Simulation summary

## reaction of adsorbed Mo(NH)I3 to form adsorbed Mo(HI)NI2 at the molybdenum/nitrogen-terminated (001) face of beta-phase Mo2N
harmonic transition-state theory on optB88-vdW//rev-vdW-DF2 results
remark: the same calculation in rev-vdW-DF2 missed its lab check on barriers; only an estimate, as no saddle converged
log10(k_rev/s⁻¹) at 300 °C: 8.7

## diffusion of the pair of substitutional Cu and a vacancy on Ta sites along the (0001) twin boundary in WC-type TaN
RPBE results
remark: not checked against measurements
migration activation energy E_a,m parallel to [11-20]: 2.84 eV
migration activation energy E_a,m parallel to [-1100]: 2.84 eV

## amorphous Ga-Zn-O with Ga:Zn = 1:1, Zn atom (neighbours O at 1.93, 2.04, 2.13 and 2.45 Å; H at 1.68 Å; nearest metal Ga at 2.86 Å; 1.68 Å from the defect) at interstitial H (charge -1; as H on metal; nearest metals Zn at 1.7 Å, Ga at 1.8 Å, Zn at 3.1 Å, Zn at 3.2 Å and Ga at 3.2 Å)
LAK ΔSCF on r²SCAN geometries results
remark: not checked against measurements; a learned potential made the glass; usually not the lowest form at this charge; without the cell's charged background, about 0.2 eV higher per unit of positive charge
Zn 2p core-level binding energy shift relative to the Zn average in the defect-free film: -0.51 eV

## 4H-SiC (P6_3mc), Rh_{i}, 4H polytype, charge 0, spin 1/2, about C1 symmetry, nucleus: Si with 4 C at 1.85 to 2.03 Å and 1 Rh at 2.26 Å, 1.97 Å from the atom with the most spin
HSE results
remark: the isotropic part lacks core polarization
Fermi-contact hyperfine coupling a for silicon-29: 20.8 MHz
²⁹Si anisotropic hyperfine parameter b (with A∥ = a + 2b): 0.53 MHz

## In on Hf's site near the interface of amorphous HfO2 on amorphous In3GaZn2O8, 5.7 Å into the amorphous HfO2 from interface 1, at a site bonded to 6 O
TASK results
remark: one site in one model; shallow levels aren't counted
equilibrium charge state over the entire bandgap of amorphous In3GaZn2O8: -1 e

## Nb_Rh at the Σ3 (112)[1-10] STGB in CsCl-type RhAl, 1 solute atom per 0.87 nm²
RPBE results
remark: not checked against measurements
energy of the solute at its most stable segregation site minus that on a substitutional site in bulk RhAl: -0.91 eV

## monoclinic ZrO2 (P21/c), Nb on Zr's site next to a vacancy of O, charge -2, spin 1/2, on the O site with 4 Zr at a mean 2.21 Å, about C1 symmetry, nucleus: Zr with 6 O at 2.11 to 2.24 Å, 3.12 Å from the atom with the most spin
DD-PBE0 on HSE06 geometries results
remark: not checked against measurements
e²qQ/h (⁹¹Zr): -43.5 MHz

## amorphous In-Ga-O with In:Ga = 2:1, O atom (bonded to 3 Ga at 1.85 to 1.87 Å), non-defective cell, melt-quench realization 5
r²SCAN with semicore states results
remark: such values missed their lab check; a learned potential made the glass
¹⁷O C_Q: 5.11 MHz

## fully passivated Ge(100)-2×1 with one SH on each dimer atom along one side of the row and one H on each along the other, band of the Ge-H stretch of GeH bonded to three Ge (4 modes per cell) at the reacting site after the step S-H* + HfCl4 → S-HfCl3* + HCl, cell area 1.3 nm²
rev-vdW-DF2 results
remark: not checked against measurements; the product may have lower forms
infrared intensity per cell for polarization perpendicular to the surface: 21 km/mol

## stibnite Sb2S3, Sn_{S}, 4c site, 3-fold coordinated by antimony, average site–Sb distance 2.75 Å
HSE results
remark: a charge may not be stable; a further charge may be stable
most positive stable charge state: 6 e

## hydroxylated hexagonal La2O3(0001) surface with 10.0 OH/nm², band of the symmetric La-O stretch of OH bonded to Hf and two La (mixed with the skeletal bend at Hf bonded to three Cl and three O; one mode per cell) at the reacting site before the step O-HfCl3* + H2O → O-HfCl2(OH)* + HCl (earlier: HfCl4 binds at O-H and loses Cl as HCl), cell area 1.2 nm²
rev-vdW-DF2 results
remark: one of several forms of this termination
mean internuclear distance r of the bonds taking part in the stretch: 2.525 Å

## α-cristobalite SiO2(101) with a single-silanol density of 4.9 nm⁻², band of the O-H stretch of weakly hydrogen-bonded OH bonded to Si (the lower in wavenumber of 2 such; one mode per cell) at the reacting site before the step Sn-O-H* + HfCl4 → Sn-O-HfCl3* + HCl (earlier: SnCl4 binds at O-H and loses Cl as HCl, then H2O replaces the grafted group's Cl with OH, releasing HCl (three times)), cell area 1.6 nm²
GGA-PBEsol results
remark: not checked against measurements; rough, from few k-points
IR intensity per cell summed over both in-plane directions: 540 km/mol